First-principles data

hexagonal molybdenum(IV) telluride, substitutional H impurity at the Te site (HTe) | G0W0 from r2SCAN + r2SCAN+rVV10 relaxation energies (remark: not converged with the cell's size; not checked against measurements) | trap level E_t − E_v (0/+): 0.40 eV
extra Sn atom on the surface of free-standing puckered monolayer SnS | hybrid DFT (HSE06) (remark: an unsure charge correction; such values missed their lab check) | trap level E_t − E_v (2−/−): 2.00 eV | trap depth E_c − E_t (2−/−): 0.23 eV | ε(-1/-2) vs. vacuum: -3.21 eV
an adatom of Cl on free-standing monolayer GeS (puckered) | r2SCAN+rVV10 with spin–orbit coupling (remark: such values missed their lab check) | trap level E_t − E_v (−/+): 0.76 eV | trap depth E_c − E_t (−/+): 1.19 eV | ε(+1/-1) vs. vacuum: -4.57 eV
h-boron nitride, substitutional Ta impurity at the B site (TaB) | G0W0 from r2SCAN + r2SCAN+rVV10 relaxation energies (remark: spin-orbit coupling matters here, and is left out; less sure for a partly filled d or f shell; a charge may not be stable; the host's gap may be too narrow; not converged with the cell's size; not checked against measurements) | trap level E_t − E_v (2−/−): 5.77 eV
wurtzite aluminium nitride, substitutional Zr impurity at the Al site (ZrAl), lowest-energy configuration for each charge state | hybrid DFT (HSE06) (remark: not checked against measurements) | trap level E_t − E_v (0/+): 4.58 eV | dε(+1/0)/dP, referenced to the VBM: 7 meV/GPa | pressure coefficient of the (+1/0) transition level relative to the conduction band, as depth below the CBM: 37 meV/GPa
Al7BN8 [Cm, No. 8], substitutional Mo impurity at the Al site (MoAl), chemically ordered alloy, 4b site, 4 N neighbors, mean bond length 1.90 Å | r2SCAN with HSE06 band edges (remark: less sure for a partly filled d or f shell; an unsure finite-size correction; the host's gap may be too narrow) | trap level E_t − E_v (2+/3+): 1.77 eV | trap depth E_c − E_t (2+/3+): 3.31 eV
3R-molybdenum(IV) sulfide [R3m, No. 160], substitutional Ru impurity at the Mo site (RuMo) | G0W0 from r2SCAN + r2SCAN+rVV10 relaxation energies (remark: less sure for a partly filled d or f shell; a charge may not be stable; not converged with the cell's size; not checked against measurements) | trap level E_t − E_v (+/2+): -0.13 eV
N_O in amorphous In-Ga-Zn-O (In:Ga:Zn = 1:4:1), O site, d(Ga–O) = 1.88, 1.89, 2.00 Å in the defect-free cell | hybrid DFT (HSE06) (remark: a learned potential made the glass; not checked against measurements, and a related check on crystals missed; one site in one model; may include the glass's own relaxation; includes a lasting rearrangement of the glass) | trap level E_t − E_v (−/+): 1.54 eV
cubic indium monophosphide [F-43m, No. 216], Ni in an interstitial position (Ni_i) | DD-RSH-CAM (remark: a lower state may be missing; less sure for a partly filled d or f shell; this method missed its lab check) | trap level E_t − E_v (+/2+): 0.70 eV | trap depth E_c − E_t (+/2+): 0.75 eV
m-hafnium dioxide, substitutional Re impurity at the Hf site (ReHf), μ_tot(q = -1) = 2 μB, μ_tot(q = -2) = 3 μB | HISS (remark: one charge is never the lowest (negative U); the spin is unsure; this method missed its lab check) | trap level E_t − E_v (2−/−): 6.01 eV | trap depth E_c − E_t (2−/−): 0.56 eV
quartz (silicon(IV) oxide) [P3221, No. 154], substitutional Pd impurity at the Si site (PdSi), total magnetization (μB): 2 for q = 0, 1 for q = -1, metastable minimum for q = 0 | DFT (r2SCAN) (remark: a lower state was found; this method missed its lab check) | acceptor ionization energy (−/0): 2.24 eV | trap depth E_c − E_t (−/0): 4.37 eV
interstitial In in porous organosilicate glass (SiCOH) (methyl:Si ratio 2:3), averaged over the lowest-energy site in each cell | r2SCAN+rVV10 on r2SCAN geometries (remark: not checked against measurements; the glass is a bond-switching model) | trap level E_t − E_v (0/+): 4.23 eV
interstitial O in amorphous InGaZnO4 of low density (5.24 g/cm³), at a site where it rests at charge 0 as a peroxide ion, with O bonded to Ga at 1.87 Å, Zn at 2.11 Å, and O bonded to Ga at 1.91 Å, In at 2.54 Å | HSE06 (relaxed in HSE06) (remark: a learned potential made the glass; not checked against measurements, and a related check on crystals missed; one site in one model) | trap level E_t − E_v (2−/0): 1.17 eV
wurtzite CdS [P63mc], Ta on Cd's site | r2SCAN+rVV10 with HSE06 band edges (remark: spin-orbit coupling matters here, and is left out; less sure for a partly filled d or f shell; an unsure finite-size correction) | trap level E_t − E_v (2+/3+): 0.98 eV | trap depth E_c − E_t (2+/3+): 1.25 eV
monoclinic zirconium oxide [P21/c, No. 14], Cl–F defect pair (ClO–FO), lowest-energy configuration for each charge state | DD-r2SCAN (remark: not checked against measurements) | trap level E_t − E_v (0/+): 5.44 eV | dε(+1/0)/dP, referenced to the VBM: 10 meV/GPa | pressure coefficient of the (+1/0) transition level relative to the conduction band, as depth below the CBM: -8 meV/GPa
MgO (magnesium monoxide) [Fm-3m, No. 225], Ag in an interstitial position (Ag_i) | r2SCAN with HSE06 band edges (remark: a lower state may be missing; less sure for a partly filled d or f shell; an unsure finite-size correction; the host's gap may be too narrow) | trap level E_t − E_v (+/2+): 1.16 eV | trap depth E_c − E_t (+/2+): 5.38 eV
Al7N8Sc [Cm, No. 8], Na in an interstitial position (Na_i), atomically ordered alloy | DD-RSH-CAM (remark: a lower state may be missing; the carriers may be the host's own; this method missed its lab check) | trap level E_t − E_v (0/+): 5.57 eV | donor ionization energy (0/+): 0.45 eV
zinc-blende AlAs [F-43m], interstitial Si | G0W0 from r2SCAN + r2SCAN relaxation energies (remark: a lower state may be missing; a charge may not be stable; not converged with the cell's size; not checked against measurements) | trap level E_t − E_v (+/2+): 1.40 eV | trap level E_t − E_v (0/+): 1.47 eV | acceptor ionization energy (−/0): 2.17 eV
α-Si3N4 [P31c], La on Si's site, on the 6c site with 4 N neighbours at a mean 1.74 Å | DD-RSH-CAM (remark: less sure for a partly filled d or f shell; the carriers may be the host's own; this method missed its lab check) | acceptor ionization energy (−/0): 3.09 eV | trap depth E_c − E_t (−/0): 4.17 eV
wurtzite zinc monoxide [P63mc, No. 186], substitutional N impurity at the O site (NO), μ_tot(q = +3) = 2 μB, μ_tot(q = +2) = 1 μB | hybrid DFT (HSE06) (remark: one charge is never the lowest (negative U)) | trap level E_t − E_v (2+/3+): 0.72 eV | trap depth E_c − E_t (2+/3+): 1.82 eV
OH-substituted 1T-ZrSe2 single layer, OH on the Se sublattice, free-standing | dielectric-dependent range-separated hybrid r2SCAN (remark: depends on the cell's size; one charge is never the lowest in HSE06 (negative U); such values missed their lab check) | acceptor ionization energy (−/0): 1.06 eV | trap depth E_c − E_t (−/0): 0.76 eV | ε(0/-1) vs. vacuum: -5.43 eV
an extra Y atom in organosilicate glass (SiCOH) with two methyl groups to three Si, mean over cells' lowest sites | r2SCAN+rVV10 on r2SCAN geometries (remark: not checked against measurements; the glass is a bond-switching model) | trap level E_t − E_v (+/2+): 1.64 eV | trap level E_t − E_v (0/+): 4.79 eV
HfZrO4 (hafnium zirconate) [P-1, No. 2], substitutional As impurity at the Hf site (AsHf), atomically ordered alloy | G0W0 from r2SCAN + r2SCAN relaxation energies (remark: the host's gap may be too narrow; not converged with the cell's size; not checked against measurements) | trap level E_t − E_v (−/+): 2.37 eV
trigonal tellurium, Al in an interstitial position (Al_i) | DD-RSH-CAM (remark: an unsure finite-size correction; a charge may not be stable; a lower state may be missing; spin-orbit coupling matters here, and is left out; this method missed its lab check) | trap level E_t − E_v (+/3+): 0.10 eV | trap depth E_c − E_t (+/3+): 0.34 eV